Formula & Symmetry & System & Theory & Remark & Result \\
\hline
Cr$_{5}$B$_{2}$Ge & I4/mcm & neutral carbon interstitial defect, 32-atom cell & DFT-LDA & - & density of states within about 0.4 eV of the Fermi level 0.998 states/eV per atom \\
Hf$_{3}$Si$_{2}$ & P4/mbm & palladium on the silicon site, 6.25% Pd & BEEF-vdW & - & density of states within about 0.4 eV of the Fermi level 0.697 states/eV per atom \\
Sc$_{2}$SbSe & Pnma & tin on the antimony site, 1 in 8 & r²SCAN+SOC & - & density of states within about 0.4 eV of the Fermi level 0.478 states/eV per atom \\
titanium monoarsenide (TiAs) & P2$_{1}$3 & (001) surface, 7.5 Å film & r²SCAN & - & density of states within about 0.4 eV of the Fermi level 0.849 states/eV per atom \\
Zr$_{2}$TiC & P$\bar{6}$m2 & boron on the carbon site, 1 in 8 & HSE & doubtful: the average over energy may be far from the value at the Fermi level itself, and can even change the other way & density of states within about 0.4 eV of the Fermi level 0.515 states/eV per atom \\
Ag$_{5}$Al$_{7}$ & Pm & - & HSE & - & density of states within about 0.4 eV of the Fermi level 0.276 states/eV per atom \\
LaB$_{2}$C & R$\bar{3}$m & neutral lanthanum vacancy (3-fold site), 48-atom cell & HSE & - & density of states within about 0.4 eV of the Fermi level 0.238 states/eV per atom \\
Nb5WPtAl & Pmm2 & - & r²SCAN+rVV10 & - & density of states within about 0.4 eV of the Fermi level 1.095 states/eV per atom \\
Mg3Y3RhCuZn & P3 & La substituting for Y, 1 in 9 & HSE & - & density of states within about 0.4 eV of the Fermi level 0.656 states/eV per atom \\
Hf$_{6}$TiMnPd$_{4}$ & I4mm & - & AM05 & not the ground state & density of states within about 0.4 eV of the Fermi level 0.839 states/eV per atom; spin polarisation near the Fermi level 12.86 %; largest spin moment on one atom 3.253 μB \\
Mn6GeSi & P4/mmm & neutral Si-on-Mn antisite (next to 8 Mn and 4 Si), 32-atom cell & r²SCAN+rVV10 & - & density of states within about 0.4 eV of the Fermi level 0.619 states/eV per atom; spin polarisation near the Fermi level -33.94 %; net spin moment of the cell 59.85 μB; largest spin moment on one atom 3.469 μB \\
aluminium (Al) & I4/mmm & substitutional iridium impurity, 3.12% Ir & GGA-PBEsol & - & density of states within about 0.4 eV of the Fermi level 0.396 states/eV per atom \\
La$_{3}$ZnO & Imma & neutral lanthanum-on-zinc antisite, 30-atom cell & optPBE-vdW & - & density of states within about 0.4 eV of the Fermi level 0.845 states/eV per atom \\
B11 TiAu & - & bismuth on the gold site, 6.25% Bi & r²SCAN & - & density of states within about 0.4 eV of the Fermi level 0.537 states/eV per atom \\
MoCo2Ni & I4/mmm & - & GGA-PBEsol & - & density of states within about 0.4 eV of the Fermi level 1.189 states/eV per atom \\
LaPd$_{2}$Al$_{3}$ & P6/mmm & - & GGA-PBEsol & - & density of states within about 0.4 eV of the Fermi level 0.488 states/eV per atom \\